## ordered LuGa₀.₅In₀.₅O₃ (#187)
DFT-LDA results
orientationally averaged effective hole mass (harmonic average): 1.198 m0

## In3Sc2N5 (R-3m)
vdW-DF-cx results
orientationally averaged effective hole mass (harmonic average): 0.422 m0

## SnSSe, sheet, +3% biaxial strain in its plane
PBE+D3 results
orientationally averaged effective hole mass (harmonic average): 0.570 m0

## NaCl-type silver monochloride, (111) plane strained biaxially by +2.4%
GFN1-xTB (tight binding) results
remark: doubtful
orientationally averaged effective hole mass (harmonic average): 0.885 m0

## Sc₅AlN₆ (#146), at the lattice parameters of Ga₅AlN₆
TPSS results
remark: doubtful
orientationally averaged effective hole mass (harmonic average): 2.346 m0

## ordered PbW₀.₅Mo₀.₅O₄ (#82), (100) plane strained biaxially by +3%
GGA-PBE results
remark: doubtful
orientationally averaged effective hole mass (harmonic average): 1.671 m0

## ordered Hg₀.₂₅Zn₀.₇₅S (#156)
PW91 results
orientationally averaged effective hole mass (harmonic average): 0.406 m0

## ZrO2 (P42/nmc), at 7.5 GPa
optB88-vdW results
remark: doubtful
orientationally averaged effective hole mass (harmonic average): 1.176 m0